Computed values

| Crystal | Space group | System | Method | Remark | Result |
|---|---|---|---|---|---|
| Co1 Mn3 Ni2 | P4/mmm | - | DFT-PBEsol | - | V/N 11.6 Å3/atom |
| Au1 La2 Li1 O2 S2 | P$\bar{4}$m2 | - | DFT-PBEsol | - | V/N 17.4 Å3/atom |
| Al2 In2 N1 P3 | Amm2 | -3% biaxial strain in the (001) plane | DFT-r2SCAN | - | largest Al–ligand distance in the first coordination shell 1.936 Å; strain component in the direction normal to (001) 3.407 % |
| I4 Li1 Na2 Tl1 | Cmmm | -0.5% biaxial strain in the (010) plane | DFT (LDA) | - | V/N 30.8 Å3/atom |
| Al2 Hf1 V1 | P4/mmm | - | DFT (LDA) | - | mean density of states in a window of roughly ±0.2 eV centred on E$_F$ 0.655 states/eV per atom; Fermi-surface average of v$_F$ 3.761 10⁵ m/s |
| Al1 Ba2 O5 Y1 | Imma | on the lattice of Ba2InAlO5 | MACE-MPA-0 (machine-learned potential) | - | minimum optical phonon frequency ω$_{min}$ at the Γ point (imaginary modes negative) -65.61 cm⁻¹ |
| PtCu4 | I4/m | - | DFT-r2SCAN | - | density ρ 12.10 g/cm3; mean nearest-neighbor separation 2.535 Å; cell length a 5.764 Å; length of lattice vector c 3.711 Å; mean Pt-site bond distance (CN = 12) 2.603 Å |
| Ca1 Ge1 K2 S4 Sn1 | Cm | - | DFT-r2SCAN | - | shear modulus (VRH average) 12.30 GPa; aggregate Young's modulus Y (VRH) 32.01 GPa; highest Gamma-point phonon wavenumber of the calculated cell 331.9 cm⁻¹; Poisson's ratio (Hill) 0.301; longitudinal sound velocity v$_l$ (polycrystalline) 3.755 km/s; polycrystalline shear wave velocity 2.002 km/s |
| 2H-YCuO$_2$ | - | - | DFT-PBEsol | - | calculated lowest direct bandgap 2.721 eV |
| ZrTi2CuCd2 | I4/mmm | on the lattice of ZrTi2CuIn2 | DFT-PBEsol | without LO-TO splitting | highest phonon wavenumber at q = 0 (without LO–TO splitting) 231 cm⁻¹ |
| Ir1 Ta1 | Cmcm | - | PET-OMat-S (machine-learned potential) | - | shear modulus (VRH average) 83.54 GPa; aggregate Young's modulus Y (VRH) 226.0 GPa; total-energy difference E − E_P4/mmm -10.25 meV atom⁻¹; Poisson's ratio (Hill) 0.353; longitudinal sound velocity v$_l$ (polycrystalline) 4.440 km/s; polycrystalline shear wave velocity 2.118 km/s |
| C3 Sc5 Zr1 | Cm | - | DFT-HSE06 | - | V/N 17.4 Å3/atom |
| Cd1 Se1 Te4 Zn4 | R3m | -1.2% biaxial strain in the (10-10) plane | DFT-r2SCAN | - | calculated band-gap energy 0.81 eV |
| Al1 Cd3 In1 S6 | R3m | - | r²SCAN+D3(BJ) | - | V/N 23.1 Å3/atom |
| Hg3 S3 Se1 Zn1 | R3m | - | PET-OMAD-S (machine-learned potential) | - | bulk modulus 58 GPa |
| Mg6SSe2Te3 | Pm | - | AM05 | - | calculated band-gap energy 1.96 eV |